{"formula": "Ba2CdThS5", "sg": "Cmc21", "xc": "r²SCAN+rVV10", "Ba 5p electron count per atom (filled states)": 6.0, "barium 5p band centre (filled states only, valence band top at zero) [eV]": -11.70, "Cd 4d electron count per atom (filled states)": 10, "cadmium 4d band centre (filled states only, valence band top at zero) [eV]": -7.38, "Th 6d electron count per atom (filled states)": 2.3, "Th 5f electron count per atom (filled states)": 0.7}
{"formula": "orthorhombic La₃Pt₂Ge₃", "sg": "Cmcm", "xc": "r2SCAN meta-GGA", "(ρλ)_max (worst transport axis) [×10⁻¹⁶ Ω m²]": 160}
{"formula": "Mn2GaAl", "sg": "Pmmm", "xc": "r2SCAN meta-GGA", "Mn 3d electron count per atom (filled states)": 5.8, "EF-referenced center of mass of the occupied Mn 3d partial DOS [eV]": -2.47, "Ga 4s electron count per atom (filled states)": 1.1, "EF-referenced center of mass of the occupied Ga 4s partial DOS [eV]": -7.24, "Ga 4p electron count per atom (filled states)": 2.6, "EF-referenced center of mass of the occupied Ga 4p partial DOS [eV]": -3.78}
{"formula": "Ta2Pt9Cu", "sg": "P4/mmm", "xc": "r2SCAN meta-GGA", "formation energy [eV/atom]": -0.59}
{"formula": "hexagonal Ti₃FeCu₂Al₃", "sg": "P6̄2m", "xc": "r2SCAN meta-GGA", "Ti 3d electron count per atom (filled states)": 3.0, "EF-referenced center of mass of the occupied Ti 3d partial DOS [eV]": -1.86, "Fe 3d electron count per atom (filled states)": 7.0, "EF-referenced center of mass of the occupied Fe 3d partial DOS [eV]": -2.23, "Cu 3d electron count per atom (filled states)": 9.7, "EF-referenced center of mass of the occupied Cu 3d partial DOS [eV]": -3.45}
{"formula": "orthorhombic CaIn₂CrF₆", "sg": "Pmmn", "xc": "r²SCAN+U", "electron band mass [m_0]": 0.61}
{"formula": "Ti3Ni5", "sg": "P4/mmm", "xc": "r2SCAN meta-GGA", "Fermi-level density of states [per eV per atom]": 0.55}
{"formula": "orthorhombic C₁₀H₆OS₂", "sg": "P2₁2₁2₁", "xc": "r²SCAN+rVV10", "C 2p electron count per atom (filled states)": 2.7, "carbon 2p band centre (filled states only, valence band top at zero) [eV]": -5.27, "H 1s electron count per atom (filled states)": 0.7, "hydrogen 1s band centre (filled states only, valence band top at zero) [eV]": -6.92, "O 2p electron count per atom (filled states)": 4.1, "oxygen 2p band centre (filled states only, valence band top at zero) [eV]": -6.31}
{"formula": "tetragonal RbEu₂Br₅", "sg": "I4/mcm", "xc": "r²SCAN + SOC", "spin magnetization μ₀M [T]": 0.65}
{"formula": "orthorhombic Ca₂NiCuSn₄", "sg": "Amm2", "xc": "r2SCAN meta-GGA", "single-crystal elastic constant C11 [GPa]": 115, "single-crystal elastic constant C12 [GPa]": 31.9, "single-crystal elastic constant C13 [GPa]": 57.7, "single-crystal elastic constant C22 [GPa]": 83.7, "single-crystal elastic constant C23 [GPa]": 43.2, "single-crystal elastic constant C33 [GPa]": 117}
{"formula": "orthorhombic VRhAs", "sg": "Pnma", "xc": "HSE06 hybrid DFT", "calculated Eg [eV]": 0.25}
{"formula": "orthorhombic BaIr₂Sn₄", "sg": "Pnma", "xc": "r2SCAN meta-GGA", "Bader volume averaged over Ba sites [Å3]": 23.2, "Bader volume averaged over Ir sites [Å3]": 25.0, "Bader volume averaged over Sn sites [Å3]": 21.4}